crystal & symmetry & method & formation energy [eV/atom] \\
\hline
tetragonal ZnAlSb2 & I-42d & r2SCAN+rVV10 & -0.04 \\
cubic ScMgRhAu & F-43m & DFT (r2SCAN) & -0.75 \\
orthorhombic Pt2P & Cmc21 & DFT (r2SCAN) & -0.36 \\
orthorhombic BaYSi4 & Pbam & DFT (r2SCAN) & -0.46 \\
monoclinic Rh2Ir3Cu & C2/c & DFT (r2SCAN) & 0.04 \\
cubic Ce2Ni21B6 & Fm-3m & DFT (r2SCAN) & -0.31 \\
rhombohedral CsRb2Cu3As2 & R-3m & r2SCAN+rVV10 & -0.37 \\
K3Na3CdBr8 & R-3m & r2SCAN+rVV10 & -1.71 \\
Tl4PbSe3 & P4/ncc & r2SCAN+rVV10 & -0.49 \\
monoclinic Ca3Zn7Ga4 & C2/m & DFT (r2SCAN) & -0.36 \\
orthorhombic YCu2Zn5 & Immm & DFT (r2SCAN) & -0.23 \\
monoclinic ordered Sr1.5Ca0.5Cu & C2/m & DFT (r2SCAN) & -0.04 \\